Task: estimate the r²SCAN + spin-orbit coupling result for Sc3Ti (space group P63/mmc).
Answer: magnetocrystalline anisotropy coefficient -0.034 MJ/m³ and magnetic anisotropy energy (MAE) -0.020 meV per magnetic atom

Task: estimate the result of a learned potential for amorphous As13Sb20Se67 (remark: the network and its density may be an artifact of the potential).
Answer: MCN 2.433

Task: estimate the r²SCAN result for La2Pt6ZnB (space group R-3m).
Answer: principal component of the electric field gradient at the platinum site -24.8 ×10²¹ V/m² and asymmetry parameter η of the Pt EFG tensor 0.29

Q: What does r²SCAN give for BaAuGa (space group P63/mmc)?
A: The asymmetry parameter η of the Ga EFG tensor is 0.00.